DFT results

HSE06 gives the (100) surface of Ti8In in I4/mmm (4.4 Å film) a work function of 3.36 eV.
AM05 gives a (100)-oriented Rb$_2$KOCl surface in Cmcm (slab thickness = 4.1 Å) (remark: doubtful: it includes the strain energy of another functional's geometry) a surface energy of 0.20 J/m2.
HSE06 predicts that a (11-20)-oriented ordered Cd$_{0.25}$Zn$_{0.75}$Se$_{0.75}$Te$_{0.25}$ surface in P3m1 (slab thickness = 6.2 Å) has a mean distance to the nearest neighbour of 2.473 Å, a distance between the film's outermost nuclei of 5.095 Å and a shortest distance between two atoms of 2.387 Å.
r2SCAN gives a neutral missing Cu atom (v$_{\mathrm{Cu}}$) (3-fold site) in covellite CuS in P6$_3$/mmc (supercell of 36 atoms, under sulfur-rich conditions) a defect formation energy of 0.31 eV.